{"compound": "PbSn₄Te₅", "space_group": "I4/mmm", "system": "(110) slab", "method": "r2SCAN+rVV10", "ionization potential [eV]": 4.39}
{"compound": "ZnIn₂SeS₃", "space_group": "P2/m", "system": "(001) slab", "method": "r²SCAN", "ionization potential [eV]": 6.54}
{"compound": "Y3AlSe6", "space_group": "Cmc21", "system": "(110) surface", "method": "r2SCAN+rVV10", "ionization potential [eV]": 5.81}
{"compound": "RbK₂Ag₃P₂", "space_group": "R-3m", "system": "(0001) slab", "method": "r2SCAN+rVV10", "ionization potential [eV]": 2.29}
{"compound": "LiRuF₆", "space_group": "R-3", "system": "(01-12) slab", "method": "r²SCAN", "ionization potential [eV]": 9.09}
{"compound": "Ga2S3", "space_group": "P-3m1", "system": "(0001) surface", "method": "r2SCAN+rVV10", "ionization potential [eV]": 5.55}
{"compound": "CaHgO₂", "space_group": "R-3m", "system": "(01-12) slab", "method": "r2SCAN+rVV10", "ionization potential [eV]": 5.44}
{"compound": "InSi₃C₃N", "space_group": "Pm", "system": "(010) slab", "method": "r²SCAN", "ionization potential [eV]": 4.65}
{"compound": "SrErAl₃SiO₃N₄", "space_group": "P6₃mc", "system": "(11-20) slab", "method": "r²SCAN", "remark": "4f levels left out", "ionization potential [eV]": 5.35}
{"compound": "weberite-type Na₂Te₂O₇", "system": "(010) slab", "method": "r²SCAN", "ionization potential [eV]": 7.15}
{"compound": "AgBe₂GaSe₄", "space_group": "I-42m", "system": "(102) slab", "method": "r²SCAN", "ionization potential [eV]": 5.67}
{"compound": "Ge₅Te₆", "space_group": "R-3", "system": "(0001) slab", "method": "r²SCAN", "ionization potential [eV]": 4.62}
{"compound": "Ba₄Zr₃O₁₀", "space_group": "I4/mmm", "system": "(001) slab", "method": "r2SCAN+rVV10", "ionization potential [eV]": 4.14}
{"compound": "Mg2CdSe3", "space_group": "Cmc21", "system": "(110) surface", "method": "r2SCAN+rVV10", "ionization potential [eV]": 6.50}
{"compound": "CsLi₆NbO₆", "space_group": "R-3m", "system": "(10-11) slab", "method": "r²SCAN", "ionization potential [eV]": 3.55}
{"compound": "Ba₂SrTi₂O₇", "space_group": "I4/mmm", "system": "(001) slab", "method": "r²SCAN", "ionization potential [eV]": 3.34}
{"compound": "MgZnTeSe", "space_group": "Pca2₁", "system": "(010) slab", "method": "r²SCAN", "ionization potential [eV]": 5.99}
{"compound": "AcSiS₃", "space_group": "P2₁/c", "system": "(10-2) slab", "method": "r²SCAN", "ionization potential [eV]": 5.12}
{"compound": "yttrium oxytelluride (Y₂O₂Te)", "space_group": "I4/mmm", "system": "(001) slab", "method": "r²SCAN", "ionization potential [eV]": 6.16}
{"compound": "Bi6TeO12", "space_group": "R-3", "system": "(11-20) surface", "method": "r2SCAN+rVV10", "ionization potential [eV]": 5.17}
{"compound": "calcium gallogermanate (Ca₃Ga₂Ge₄O₁₄)", "space_group": "C2", "system": "(100) slab", "method": "r²SCAN", "ionization potential [eV]": 6.88}
{"compound": "ordered ZnTe₀.₅Se₀.₅", "space_group": "R3m", "system": "(11-20) slab", "method": "r²SCAN", "ionization potential [eV]": 5.53}
{"compound": "SrCd2O3", "space_group": "Cmcm", "system": "(001) surface", "method": "r²SCAN", "ionization potential [eV]": 4.59}
{"compound": "chalcopyrite copper gallium disulfide", "space_group": "I-42d", "system": "(110) slab", "method": "r2SCAN+rVV10", "ionization potential [eV]": 5.52}
{"compound": "Bi6OsO12", "space_group": "P-1", "system": "(1-10) surface", "method": "r²SCAN", "ionization potential [eV]": 3.92}
{"compound": "SrAl2S4", "space_group": "R-3m", "system": "(0001) surface", "method": "r2SCAN+rVV10", "ionization potential [eV]": 5.76}
{"compound": "dicopper trioxide (Cu₂O₃)", "space_group": "R-3c", "system": "(10-14) slab", "method": "r2SCAN+U", "ionization potential [eV]": 6.74}
{"compound": "iron oxyfluoride (FeOF)", "space_group": "P4₂/m", "system": "(100) slab", "method": "r2SCAN+U", "ionization potential [eV]": 7.73}
{"compound": "Fe₂O(SO₄)₂", "space_group": "Cmce", "system": "(010) slab", "method": "r2SCAN+U", "ionization potential [eV]": 7.22}
{"compound": "beta-silicon carbide", "system": "(110) slab", "observed": "SiC (cubic, F-43m): ionisation energy 7 eV (photoemission threshold)", "method": "r²SCAN", "ionization potential [eV]": 5.66}
{"compound": "Na2HgGeTe4", "space_group": "I-42m", "system": "(100) surface", "method": "r²SCAN", "ionization potential [eV]": 5.55}
{"compound": "Cd3ZnSe4", "space_group": "I-42m", "system": "(102) surface", "method": "r2SCAN+rVV10", "ionization potential [eV]": 5.95}